First-principles data

| crystal | symmetry | system | functional | remark | result |
|---|---|---|---|---|---|
| ordered Hf$_{0.5}$Ti$_{0.5}$N | P2/m | neutral point defect v$_{Hf}$ (site 2 of 2), 24-atom cell | rev-vdW-DF2 | - | density of states N(E) averaged over approximately E$_F$ ± 0.4 eV 0.342 states/eV per atom |
| NiSiV | F$\bar{4}$3m | - | PBE | doubtful | density of states N(E) averaged over approximately E$_F$ ± 0.4 eV 0.986 states/eV per atom; degree of spin polarisation around E$_F$ 69.88 % |
| C15 HfNi2 | Fd-3m | - | LDA | - | density of states N(E) averaged over approximately E$_F$ ± 0.4 eV 0.793 states/eV per atom |
| TiMoN | P31m | neutral Mo interstitial, 27-atom cell | LDA | - | density of states N(E) averaged over approximately E$_F$ ± 0.4 eV 0.552 states/eV per atom |
| Ti3CN2 | P-3m1 | S substituting for N, 1 in 8 | PBE | - | density of states N(E) averaged over approximately E$_F$ ± 0.4 eV 0.383 states/eV per atom |
| CoCuNi | P3m1 | - | WC | - | density of states N(E) averaged over approximately E$_F$ ± 0.4 eV 1.043 states/eV per atom; degree of spin polarisation around E$_F$ -63.08 %; max. atomic spin moment m$_s$ 1.596 μB |
| SRO | Cmcm | point defect N$_{O}$ (5-fold site), 16.7% N | PBEsol | - | density of states N(E) averaged over approximately E$_F$ ± 0.4 eV 0.581 states/eV per atom |
| Ge$_2$LaNi$_2$ | Fmmm | - | LAK | doubtful | density of states N(E) averaged over approximately E$_F$ ± 0.4 eV 0.696 states/eV per atom |
| Co2ZrSi2 | I4/mmm | Ga substituting for Si, 1 in 10 | PBE | - | density of states N(E) averaged over approximately E$_F$ ± 0.4 eV 0.570 states/eV per atom |
| In4Te3 | R-3m | Cl substituting for Te (site 2 of 2), 16.7% Cl | r2SCAN | - | density of states N(E) averaged over approximately E$_F$ ± 0.4 eV 0.339 states/eV per atom |
| ordered Ga$_{0.25}$Al$_{0.75}$ | Cmmm | - | PBEsol | - | density of states N(E) averaged over approximately E$_F$ ± 0.4 eV 0.394 states/eV per atom |
| Cu$_4$MgSn | F$\bar{4}$3m | point defect Zn$_{Cu}$, 1 in 16 | PBE | - | density of states N(E) averaged over approximately E$_F$ ± 0.4 eV 0.124 states/eV per atom |
| N$_3$VW$_2$ | P$\bar{6}$m2 | - | r2SCAN | - | density of states N(E) averaged over approximately E$_F$ ± 0.4 eV 0.465 states/eV per atom |
| CuPSr | P6$_3$/mmc | neutral point defect v$_{Cu}$, 24-atom cell | PBEsol | doubtful | density of states N(E) averaged over approximately E$_F$ ± 0.4 eV 0.176 states/eV per atom |
| Al$_2$Cu | P$\bar{3}$m1 | point defect Co$_{Cu}$, 1 in 9 | LDA | doubtful | density of states N(E) averaged over approximately E$_F$ ± 0.4 eV 0.312 states/eV per atom |
| Mo$_2$N$_4$TaW | P3m1 | - | PBE | - | density of states N(E) averaged over approximately E$_F$ ± 0.4 eV 0.342 states/eV per atom |
| Pd$_3$Ti$_2$ | Cmcm | point defect Ag$_{Pd}$ (next to 4 Pd and 8 Ti), 8.33% Ag | PBE | - | density of states N(E) averaged over approximately E$_F$ ± 0.4 eV 0.916 states/eV per atom |
| fluorite-type AuGa$_2$ | - | - | r2SCAN | - | density of states N(E) averaged over approximately E$_F$ ± 0.4 eV 0.287 states/eV per atom |
| ordered Al$_{0.5}$Ga$_{0.5}$As | P4/mmm | - | PBE | - | density of states N(E) averaged over approximately E$_F$ ± 0.4 eV 0.462 states/eV per atom; mixing enthalpy with respect to Fm$\bar{3}$m AlAs and Fm$\bar{3}$m GaAs 5.452 meV per atom |
| Al$_5$CuNi$_4$ | P4/m | neutral point defect Al$_{Ni}$, 30-atom cell | r2SCAN | - | density of states N(E) averaged over approximately E$_F$ ± 0.4 eV 0.269 states/eV per atom |
| ordered Hf$_{0.5}$Zr$_{0.5}$N | P$\bar{6}$m2 | neutral point defect N$_{i}$, 36-atom cell | PBEsol | - | density of states N(E) averaged over approximately E$_F$ ± 0.4 eV 0.238 states/eV per atom |
| Ni$_{16}$Si$_7$V$_6$ | Fm$\bar{3}$m | point defect Ge$_{Si}$ (site 2 of 2), 1 in 7 | optB86b-vdW | - | density of states N(E) averaged over approximately E$_F$ ± 0.4 eV 0.957 states/eV per atom; degree of spin polarisation around E$_F$ 16.69 %; net spin magnetization integrated over the cell 7.511 μB; max. atomic spin moment m$_s$ 0.938 μB |
| BiBr$_2$P$_2$V | Pm | neutral point defect Bi$_{V}$, 24-atom cell | LDA | - | density of states N(E) averaged over approximately E$_F$ ± 0.4 eV 0.382 states/eV per atom |
| C$_3$GeSi$_4$ | Amm2 | neutral point defect Ge$_{Si}$ (next to 2 C), 32-atom cell | PBE | - | density of states N(E) averaged over approximately E$_F$ ± 0.4 eV 0.110 states/eV per atom |
| As$_2$CaHf | R$\bar{3}$m | point defect W$_{Hf}$, under -0.5% of biaxial strain in the (0001) plane ({111} on the underlying cubic axes), 1 in 7 | PBE | - | density of states N(E) averaged over approximately E$_F$ ± 0.4 eV 0.291 states/eV per atom |
| NiSbS | P213 | neutral Sb-on-S antisite, 24-atom cell | r2SCAN | - | density of states N(E) averaged over approximately E$_F$ ± 0.4 eV 0.415 states/eV per atom |
| alpha-MoB2 | P6/mmm | - | PBE | - | density of states N(E) averaged over approximately E$_F$ ± 0.4 eV 0.483 states/eV per atom |
| CN$_3$Zr$_6$ | R3 | neutral point defect v$_{N}$ (site 2 of 3), 30-atom cell | PBE | - | density of states N(E) averaged over approximately E$_F$ ± 0.4 eV 0.609 states/eV per atom |
| CdCuSe$_2$ | R3m | point defect Cl$_{Se}$ (next to 1 Cd and 3 Cu), 12.5% Cl | r2SCAN | - | density of states N(E) averaged over approximately E$_F$ ± 0.4 eV 0.501 states/eV per atom |
| ordered LuAl$_{0.5}$Ga$_{0.5}$B$_4$ | Amm2 | - | PBEsol | - | density of states N(E) averaged over approximately E$_F$ ± 0.4 eV 0.133 states/eV per atom |
| LaMnSi | P4/nmm | neutral point defect v$_{La}$, 24-atom cell | PBEsol | - | density of states N(E) averaged over approximately E$_F$ ± 0.4 eV 0.909 states/eV per atom; degree of spin polarisation around E$_F$ -36.70 %; net spin magnetization integrated over the cell 15.15 μB; max. atomic spin moment m$_s$ 1.940 μB |
| CuGeInO$_6$Sn | R3 | - | r2SCAN | - | density of states N(E) averaged over approximately E$_F$ ± 0.4 eV 0.106 states/eV per atom; mixing enthalpy with respect to R3 CuInSn$_2$O$_6$ and R3 CuInGe$_2$O$_6$ 37.15 meV per atom |